| compound | symmetry | system | theory | e²qQ/h of ²⁷Al [MHz] | Voronoi atomic spin population ρ [electrons] |
|---|---|---|---|---|---|
| wurtzite AlN | P63mc | Y on Al's site next to Zr on Al's site, charge 0, spin 1/2, about Cs symmetry, nucleus: Al with 4 N at 1.82 to 1.91 Å, 3.29 Å from the atom with the most spin, mean of 2 alike | DD-PBE0 on HSE06 geometries | 3.46 | 0.008 |